First-principles data

With SevenNet-l3i5 (machine-learned potential), we obtain for Y4CSn2 (space group No. 139) a bulk modulus of 65 GPa.